DFT results

compound  symmetry  system  theory  remark  result
Hf2NiSi3  Fmmm  -  WC  -  DOS within ~0.4 eV of E_F 0.263 states/eV per atom
Y2Ir4GaGe3  P-4m2  -  r²SCAN+SOC  -  DOS within ~0.4 eV of E_F 0.474 states/eV per atom
La6GeSe5  C2/m  S substituting for Se (site 3 of 3), 1 in 15  PBEsol  -  DOS within ~0.4 eV of E_F 0.506 states/eV per atom
NiB4  R-3m  N substituting for B (7-fold site), 1 in 52  r²SCAN+SOC  -  DOS within ~0.4 eV of E_F 0.157 states/eV per atom
Ba3MgTaNbO9  P3m1  V_Ba^{×} center (site 3 of 3), relative to the pure elements, supercell of 30 atoms  r2SCAN  -  defect formation energy 9.80 eV
ordered In0.75Ga0.25Se  P-6m2  Sb_Se center (site 1 of 4), 1 out of 24  r²SCAN+D4  -  energy of substitution 1.64 eV
Ba2WO5  Pnma  Ce_Ba center (site 1 of 2), 1 out of 8  r²SCANh  doubtful  total spin magnetic moment of the cell 2 μB
Mg2Ag5Cu  Pbam  neutral Mg interstitial, 32-atom cell  r2SCAN  doubtful: a label or description may not fit the structure that was computed  largest displacement of a host atom 2.108 Å
Mg2HgZnTe4  P-4m2  Ga_Zn center, 1 out of 4  r2SCAN  -  a 4.577 Å; cell length c 12.71 Å; average distance from the impurity site to the 4 nearest atoms 2.792 Å; atomic volume change ΔΩ/Ω_0 1.084 %
CrPd14Ga  P4/mmm  V_Pd^{×} center (site 3 of 5), relative to the pure elements, supercell of 32 atoms  r2SCAN  -  defect formation energy 1.47 eV
MgCd2Hg2Te5  Cm  Sb_Cd center (site 2 of 2), 1 out of 6  PBEsol  -  theoretical HOMO-LUMO gap 0.000 eV
SrPd2InSi  P4/nmm  Pd_i^{×} center, 30 atoms/cell  rev-vdW-DF2  -  DOS within ~0.4 eV of E_F 0.503 states/eV per atom